Task: estimate the r2SCAN ΔSCF on r2SCAN+rVV10 geometries result for a surface Mo atom (bonded to 10 Mo, and to O of the adsorbate; 0.1 Å above the adsorbate-free surface's top heavy atom; one of 5 alike) beside reacted MeSO3H (split into CH3OS (on Mo), O (on Mo) and OH (on Mo)) on clean Mo(110) surface (surface concentration Γ = 0.89 nm⁻²) (remark: its lab check passed, but had no case like this; other products may be lower).
Answer: Fermi-referenced Mo 3d5/2 XPS binding energy calibrated to a single measured peak 227.93 eV, Mo 3d5/2 binding energy shift relative to the substrate peak 0.03 eV, Mo 3d5/2 BE shift from the substrate line (initial-state part only) 0.18 eV and final-state (screening) contribution to the Mo 3d5/2 binding energy shift from the substrate line -0.15 eV